Calculated properties

Compound & Space group & Case & Functional & Calculated direct band gap [eV] \\
\hline
ordered Hf$_{0.25}$Zr$_{0.75}$Se$_2$ & No. 164 & freestanding sheet, 2L & PBE+D3(BJ) & 0.279 \\
ordered Ge$_{0.25}$Si$_{0.75}$ (110) & No. 51 & slab thickness 4.1 Å, H-passivated & r2SCAN meta-GGA & 3.205 \\